{"formula": "HCdOCl", "sg": "P63mc", "xc": "GW (G0W0 from PBE)", "calculated bandgap [eV]": 4.2}